Simulation summary

According to LDA, Si at the C position (Si_C) in γ-molybdenum monocarbide (1/18 substitution) (remark: doubtful: it includes the strain energy of another functional's geometry) has a substitution energy of 2.59 eV.
At the SevenNet-l3i5 (machine-learned potential) level, Au at the Pt position (Au_Pt) in Hf6PtSn [#200] (1/4 substitution) shows a substitution energy of 1.08 eV.
At the rev-vdW-DF2 level, Sr2HfS4 [#55] shows a conduction-band effective mass of 0.56 m_0.
At the HISS level, the (010) surface of Ag2HgGeSSe3 [Cm] (8.3 Å film) shows a computed direct gap E_g,dir of 2.577 eV.
At the LDA level, Ba3CaSn2Sb4 [C2] (remark: doubtful: it includes the strain energy of another functional's geometry) shows a mixing enthalpy with respect to Immm Ba2SnSb2 and Immm Ca2SnSb2 of 23.14 meV/atom.
According to HSE06, a (10-10) film of Fe2Ge (about 11 Å thick, with Co for the outermost Fe) has a near-Fermi-level density of states (DOS, window half-width ≈ 0.2 eV) of 0.248 states/eV per atom, a spin polarization near E_F of -8.26 % and a maximum site-projected spin moment of 3.135 μB.
At the HSE06 level, Cu at the Zn position (Cu_Zn) in Ra2ZnTeO6 [#225] (1/4 substitution) (remark: doubtful) shows a computed widest DOS gap near the Fermi level E_F of 2.283 eV.
At the EV93 level, FeCoNi2 (11-20) [#164] (slab thickness = 7.4 Å) shows a total magnetic moment per atom of 1.48 μ_B/atom.
At the r2SCAN+SOC level, Sr2IrN2 (001) [#139] (slab thickness = 12.4 Å) shows a surface formation energy of 0.76 J m-2.
According to PBEsol, Rb2Co2NiS4 [Fmmm] has a polycrystalline shear modulus in the Voigt-Reuss-Hill approximation of 10.30 GPa, a VRH Young's modulus of 27.37 GPa, a maximum site-projected spin moment of 0.898 μB, a ν_VRH of 0.329, a polycrystalline P-wave velocity of 3.136 km/s and an aggregate shear-wave velocity V_S of 1.584 km/s.
At the WC level, LaCo4B4 (001) [#86] (slab thickness = 5.6 Å) shows a near-Fermi-level density of states (DOS, window half-width ≈ 0.2 eV) of 0.760 states/eV per atom.
According to DD-r2SCANH, As substituting for Se (next to 3 Hf) in Hf2PtS4Se2 [P3m1] (12.5% As) (remark: doubtful) has a total spin magnetic moment of the cell of 0.000 μB and a maximum site-projected spin moment of 0.000 μB.
At the PET-OMat-S (machine-learned potential) level, Ta11W [#65] shows a bulk modulus B of 191 GPa.
At the r2SCAN level, Ti2Ni9Sb [#123] shows a lattice constant a of 3.617 Å and a unit-cell parameter c of 10.81 Å.
At the PBEsol level, HoCoGe2 [#63] shows a volume of 17.2 A^3/atom.
According to r2SCAN+SOC, Cs2ZnSnTe4 [#121] has a computed direct gap E_g,dir of 1.665 eV.